DFT results

| Crystal | Space group | Case | Functional | Remark | Result | experiment |
|---|---|---|---|---|---|---|
| (11-20) KYS2 surface | R-3m | 8.1 Å slab | PBE | - | average nearest-neighbor distance 2.764 Å; z_max − z_min of the slab's atomic positions 6.449 Å; shortest interatomic distance 2.584 Å | - |
| (010) HfPtSi2 surface | Pmn21 | 22.8 Å slab | PET-OMat-S (machine-learned potential) | - | surface energy per unit area 1.61 J m-2 | - |
| As | Cmce | sheet, 5 layers | r²SCAN | - | E_vac − EF 4.25 eV | As (R-3m): work function 4.9 eV (photoelectric) |
| rock-salt AgCl | Fm-3m | - | TPSS | doubtful: it includes the strain energy of another functional's geometry | E_form -0.36 eV per atom | formation enthalpy -127.1 kJ/mol (chlorargyrite, 298.15 K) |
| (110) YScInN3 surface | I4mm | 4.7 Å slab | LDA | - | calculated minimum vertical band gap 0.577 eV | - |
| TiSn4S10 | - | sheet | PBEsol | - | E_vac − E_CBM 5.83 eV | - |
| (10-10) α-Zr surface | - | 13.8 Å slab | PBEsol | - | average nearest-neighbor distance 3.097 Å; z_max − z_min of the slab's atomic positions 11.73 Å; shortest interatomic distance 3.061 Å | - |
| GeSi5N8 | Pm | neutral Ge-on-Si antisite (site 4 of 5), 28-atom cell, from the pure elements | PET-OMat-S (machine-learned potential) | - | energy of formation 2.50 eV | - |
| (100) TaNiAl2 surface | I-4m2 | 7.6 Å slab | PBE | - | surface energy per unit area 1.87 J m-2 | - |
| ordered Ta0.75Nb0.25N | Cmm2 | Nb_{Ta}× (site 1 of 2), 32 atoms per supercell, pure elements as reference | PBE | - | energy of formation -0.02 eV | - |
| WMoTe4 | Pmma | sheet, 2 layers | rev-vdW-DF2 | doubtful | electron effective mass 1.34 m0 | - |
| ordered Ta0.5Nb0.5C | Pm | - | MACE-MPA-0 (machine-learned potential) | - | E_form -0.12 eV per atom | - |
| (100) rutile WO2 surface | - | 7.5 Å slab | r²SCAN | - | calculated band gap 0.00 eV | - |
| FeB-type MnB | Pnma | (001) surface, 4.1 Å film | r²SCAN | - | net magnetic moment μ 1.51 μB per atom | - |
| α-LiBi | - | - | r²SCAN | - | density of states within about 0.4 eV of the Fermi energy 0.329 states/eV per atom | - |
| ordered Sb2Se0.5S0.5Te2 | Pm | sheet, 1L | PBE+D3(BJ) | - | E_form -0.08 eV per atom | - |